Calculations on Hg₂MgSeTe₂(0 1 0) [Cm] (9.0 Å slab) with MS0 (remark: doubtful: it includes the strain energy of another functional's geometry) yield a surface energy per unit area of 0.20 J m⁻². Calculations on Sn₄Cu₂Sr₃(0 0 1) [C2/m] (9.1 Å slab) with DFT (r2SCAN) yield a surface energy per unit area of 0.82 J m⁻². Calculations on AgPd₃Hf₂(1 1 0) [P4mm] (4.8 Å slab) with DFT (PBEsol) yield a surface energy per unit area of 1.67 J m⁻². With MACE-MPA-0 (machine-learned potential), we obtain for Ga₂InP₃(1 0 0) [C2] (5.9 Å slab) a surface energy per unit area of 0.65 J m⁻². Calculations on NpLi₂Na₂O₅(0 1 0) [Cm] (6.7 Å slab) with DFT (PBEsol) yield a surface energy per unit area of 0.51 J m⁻². With HSE03, we obtain for RhNb(0 0 1) [P2/m] (4.5 Å slab) (remark: doubtful: it includes the strain energy of another functional's geometry) a surface energy per unit area of 2.21 J m⁻². Calculations on IrMnTaTi(1 1 0) [F-43m] (6.5 Å slab) with rMS-RPBEl (remark: doubtful: it includes the strain energy of another functional's geometry) yield a surface energy per unit area of 2.38 J m⁻². With r2SCAN+D4+SOC, we obtain for the (001) surface of Au6Ag2Zn3 [C2/m] (10.3 Å film) a surface energy per unit area of 1.49 J m⁻².